Simulation summary

hydroxylated (001) face of monoclinic-phase HfO$_2$ bearing 7.6 bridging OH groups per square nanometer, surface Hf atom (bonded to 6 O, and to O of the adsorbate; 1.1 Å below the adsorbate-free surface's top heavy atom) beside intact adsorbed MoO2Cl2, coverage 0.95 per nm² | r²SCAN on r²SCAN+rVV10 geometries | initial-state Bader charge of Hf (no core hole) 2.65 e | QTAIM charge of Hf in the presence of the core hole, including the hole's charge 2.80 e